Calculated properties

Within PBE, tetragonal Fe$_{3}$Pd$_{2}$ (space group No. 123) is found to have a mass density of 9.389 g/cm3, a ⟨d$_{NN}$⟩ of 2.618 Å, an a of 2.739 Å, a c-axis lattice parameter of 17.93 Å and a mean distance d$_{avg}$ of the 12 nearest atoms from the Pd site of 2.702 Å.